Task: estimate the Boltzmann equation in r2SCAN result for magnesium cobalt oxide (MgCo2O4) (R3m, no. 160) (remark: without scattering by electrons or spins).
Answer: ratio of maximum to minimum directional lattice thermal conductivity at room temperature from the Boltzmann transport equation with the r2SCAN functional 1.09, smallest principal value of the lattice thermal conductivity tensor at room temperature from the Boltzmann transport equation with r²SCAN 27.49 W/(m·K) and isotropic average of the lattice thermal conductivity tensor at room temperature (Boltzmann transport, r2SCAN meta-GGA) 29.13 W/(m·K)

Q: What does DFT-r2SCAN give for ScCsP2Se6 (P312, no. 149)?
A: The shear modulus is 7 GPa and the tensile modulus is 19 GPa.

Task: estimate the DFT-r2SCAN result for cesium vanadium tungsten nitride (CsVW2N6) (I41/a, no. 88).
Answer: crystal density 5.24 g/cm^3, E_compound − E_competing phases 52 meV per atom and cohesive energy per atom 5.62 eV atom⁻¹

Task: estimate the G₀W₀@r2SCAN, before the exciton result for Au4BeCd2MgCs4Te8 (C222, no. 21).
Answer: computed G₀W₀ quasiparticle gap (excitonic effects neglected) 3.27 eV